| compound | space group | system | method | remark | result |
|---|---|---|---|---|---|
| InGa₂N₂As | P3m1 | - | DFT-LDA | - | density of states within about 0.2 eV of the Fermi level 0.101 states/eV per atom |
| ZrGa2-type TiAl₂ | - | -2% biaxial strain parallel to (100) | AM05 | - | density of states within about 0.2 eV of the Fermi level 0.458 states/eV per atom; energy relative to the unstrained cell 9.610 meV/atom; mean in-plane stress, positive in tension -5.073 GPa |
| YCu₂Sn | I4/mmm | using the YRh₂Sn cell parameters | vdW-DF2 | - | density of states within about 0.2 eV of the Fermi level 0.377 states/eV per atom; mean Fermi velocity 7.141 10⁵ m/s |
| Zr4TiZn | P4/mmm | - | HSE06 hybrid DFT | - | density of states within about 0.2 eV of the Fermi level 1.041 states/eV per atom |
| VS | Pnma | +1% biaxial strain in the (001) plane | AM05 | - | density of states within about 0.2 eV of the Fermi level 0.911 states/eV per atom; energy relative to the unstrained cell 2.070 meV/atom; mean in-plane stress, positive in tension 2.699 GPa |
| TaRuNiCu | Pmmm | -0.8% biaxial strain parallel to (001) | HSE06 hybrid DFT | - | density of states within about 0.2 eV of the Fermi level 0.124 states/eV per atom; energy relative to the unstrained cell 2.407 meV/atom; mean in-plane stress, positive in tension -3.728 GPa |
| TaIrCo | P6₃/mmc | - | WC | - | density of states within about 0.2 eV of the Fermi level 0.727 states/eV per atom |
| TaVGa₂ | Amm2 | - | r2SCAN+SOC | - | density of states within about 0.2 eV of the Fermi level 0.308 states/eV per atom; mean Fermi velocity 3.483 10⁵ m/s |
| Mg₃Au₂Ag | P4/mmm | - | LDA (VWN) | - | density of states within about 0.2 eV of the Fermi level 0.293 states/eV per atom |
| TiFeB₂ | Amm2 | - | GGA-PBEsol | - | density of states within about 0.2 eV of the Fermi level 0.481 states/eV per atom; mean Fermi velocity 2.674 10⁵ m/s; spin polarisation near the Fermi level 19.18 %; shear modulus (Hill average) 173.5 GPa; Young's modulus (Hill average) 419.4 GPa; largest spin moment on one atom 1.638 μB |
| Mn₂CoZn | P4mm | at p = 10 GPa | DFT-LDA | - | density of states within about 0.2 eV of the Fermi level 1.120 states/eV per atom; mean Fermi velocity 1.415 10⁵ m/s; spin polarisation near the Fermi level 33.07 %; largest spin moment on one atom 2.535 μB |
| PdSe2F | C2221 | +1% uniaxial strain along [100] | GGA-PBEsol | - | density of states within about 0.2 eV of the Fermi level 0.548 states/eV per atom; energy relative to the unstrained cell 0.202 meV/atom; uniaxial stress, positive in tension 0.370 GPa |
| NbIrCo₂ | P4/mmm | -1.6% biaxial strain parallel to (110) | DFT-LDA | - | density of states within about 0.2 eV of the Fermi level 0.865 states/eV per atom; mean Fermi velocity 3.181 10⁵ m/s; energy relative to the unstrained cell 12.44 meV/atom; mean in-plane stress, positive in tension -9.930 GPa |
| La₂ScGe₂ | Immm | - | DFT-LDA | - | density of states within about 0.2 eV of the Fermi level 0.875 states/eV per atom |
| Y₂RuMg | P4/mmm | - | GGA-PBEsol | - | density of states within about 0.2 eV of the Fermi level 0.697 states/eV per atom; mean Fermi velocity 3.386 10⁵ m/s; shear modulus (Hill average) 26.18 GPa; Young's modulus (Hill average) 68.13 GPa; elastic constant C11 137.5 GPa; elastic constant C12 30.19 GPa |
| Lu₃GaN | Pm3̄m | using the Sc₃GaN cell parameters | r2SCAN meta-GGA | - | density of states within about 0.2 eV of the Fermi level 0.287 states/eV per atom; Drude plasma energy (mean over directions) 3.912 eV; resistivity times mean free path, ρλ (mean over directions) 18.84 10⁻¹⁶ Ω m² |
| Ti₂Co₂Ag | Immm | - | GGA-PBEsol | - | density of states within about 0.2 eV of the Fermi level 1.018 states/eV per atom; spin polarisation near the Fermi level -8.93 %; shear modulus (Hill average) 31.24 GPa; Young's modulus (Hill average) 88.02 GPa; largest spin moment on one atom 0.367 μB; Poisson's ratio (Hill average) 0.409 |
| ZrWTi₂Si₄ | Pm | - | r2SCAN meta-GGA | - | density of states within about 0.2 eV of the Fermi level 0.507 states/eV per atom |
| CrMo₃Ru₂ | R3̄m | +2.4% (112̄0) biaxial strain, out-of-plane dimension fixed | TM | doubtful | density of states within about 0.2 eV of the Fermi level 0.719 states/eV per atom |
| VMn₃Ge₂C₂ | P3m1 | - | GGA-PBEsol | - | density of states within about 0.2 eV of the Fermi level 0.614 states/eV per atom; spin polarisation near the Fermi level -18.34 %; shear modulus (Hill average) 98.61 GPa; Young's modulus (Hill average) 252.8 GPa; elastic constant C11 296.2 GPa; elastic constant C12 120.6 GPa |
| ReB2 | R-3m | - | r2SCAN meta-GGA | - | density of states within about 0.2 eV of the Fermi level 0.270 states/eV per atom |
| L12 TiIr₃ | - | - | WC | - | density of states within about 0.2 eV of the Fermi level 0.685 states/eV per atom; mean Fermi velocity 4.813 10⁵ m/s |
| Hf2MnRh | P4/mmm | - | WC | - | density of states within about 0.2 eV of the Fermi level 0.316 states/eV per atom; mean Fermi velocity 3.788 10⁵ m/s |
| IrCoZnGa | F4̄3m | - | r2SCAN meta-GGA | - | density of states within about 0.2 eV of the Fermi level 0.325 states/eV per atom; mean Fermi velocity 6.792 10⁵ m/s |